- Sc2AlN3 (space group Pmmn): PET-OMAD-S (machine-learned potential) bulk modulus 216 GPa
- Sr4BrCl7 (space group Pm): PET-OMAD-S+D3(BJ) (machine-learned potential) bulk modulus 26 GPa
- trigonal calcium arsenide (space group P-3m1): PBEsol bulk modulus 33 GPa
- cubic Hf4BN3 (space group Pm-3m): r²SCAN bulk modulus 259 GPa
- tetragonal Ti2ZrAl5 (space group I4/mmm): PBEsol bulk modulus 114 GPa
- hexagonal Co3Zn (space group P-6m2): PBEsol bulk modulus 196 GPa
- rhombohedral SrLa2SnO6 (space group R-3): PBEsol bulk modulus 94 GPa
- tetragonal Si3Ge2Sn (space group I-4m2): GFN1-xTB (tight binding) bulk modulus 78 GPa
- Sr2CaO2ClBr (space group I4mm): PBEsol bulk modulus 57 GPa
- monoclinic Ca2MnNi2 (space group C2/m): r²SCAN bulk modulus 62 GPa
- rock salt yttrium phosphide (space group Fm-3m): PBEsol bulk modulus 91 GPa
- CuAu-ordered silver indium selenide (space group P-4m2): PET-MAD-S 1.6 (machine-learned potential) bulk modulus 48 GPa; vs observed: AgInSe2 (chalcopyrite, I-42d): bulk modulus 42 GPa
- rhombohedral GaAl3As3Sb (space group R3m): PET-OMAD-S (machine-learned potential) bulk modulus 61 GPa
- CaO (space group P63/mmc): r²SCAN bulk modulus 94 GPa; vs observed: CaO (cubic, Fm-3m): bulk modulus 114.7 GPa
- tetragonal V2RhSi2 (space group P4/mbm): PBEsol bulk modulus 208 GPa
- monoclinic GdSbO4 (space group P2/c): CHGNet 0.3.0 (machine-learned potential) bulk modulus 127 GPa
- trigonal BaSrSe2O8 (space group P-3m1): MACE-MPA-0 (machine-learned potential) bulk modulus 49 GPa
- hexagonal CsCuS (space group P63/mmc): PET-OMAD-S (machine-learned potential) bulk modulus 45 GPa
- RuRh3 (space group Pm-3m): PET-OMAD-S (machine-learned potential) bulk modulus 288 GPa
- cubic strontium hexafluoroplumbate (space group Fm-3m): PBEsol bulk modulus 48 GPa
- AuCuSn (space group Imm2): PBEsol bulk modulus 87 GPa
- tetragonal calcium thioaluminate (space group I422): PET-OMAD-S (machine-learned potential) bulk modulus 42 GPa
- tetragonal KRbGa2Te4 (space group I422): SevenNet-0 (machine-learned potential) bulk modulus 14 GPa
- trigonal Co2Al3 (space group P-3m1): LDA bulk modulus 156 GPa
- cubic Hf3ZrCN3 (space group Pm-3m): r²SCAN bulk modulus 276 GPa
- monoclinic PdCuZn4 (space group C2/m): PBEsol bulk modulus 133 GPa
- orthorhombic LuMoN3 (space group Cmcm): r²SCAN bulk modulus 162 GPa
- monoclinic Al2B2AsP3 (space group Pm): PET-OMat-S (machine-learned potential) bulk modulus 104 GPa
- orthorhombic Cd4MgSe2Te3 (space group Imm2): PBEsol bulk modulus 44 GPa
- TiHfGaAl (space group Pmmm): MACE-MPA-0 (machine-learned potential) bulk modulus 118 GPa
- hexagonal Ti2PtPdGa2 (space group P-6m2): r²SCAN bulk modulus 166 GPa
- WPt8 (space group I4/mmm): GFN1-xTB (tight binding) bulk modulus 187 GPa